Computed values

Within a mean-field microkinetic model on RPBE//rev-vdW-DF2 (worse than guessing on published processes), thermal ALD of Rh on Rh(211) from Rh(CH2CHCHCH2)Cp, then H2 (doses: 10 Pa for 2 s then 100 Pa for 10 s, with 5 s purges) (remark: this model missed its lab check; every site acts as a step edge in the model; the precursor already loosens a ligand as it lands; the model has no sink for the precursor's carbon, so any that stays limits growth; self-limited growth) is found to have a net Rh growth per cycle at 200 °C of 1.4 atoms/nm², a net Rh growth per cycle at 300 °C of 2.2 atoms/nm² and a net Rh growth per cycle at 400 °C of 1.9 atoms/nm².